Calculated properties

LaMg6Ni6 (space group Immm) | r2SCAN | interband ε2 (3 eV) 14 | interband ε2 (5 eV) 4.0
Sr3CaSi8 (space group R32) | r2SCAN | interband ε2 (0.5 eV) 3.6 | interband ε2 (0.75 eV) 3.9 | interband ε2 (1 eV) 4.4 | interband ε2 (1.25 eV) 4.3 | interband ε2 (1.5 eV) 12 | interband ε2 (2 eV) 25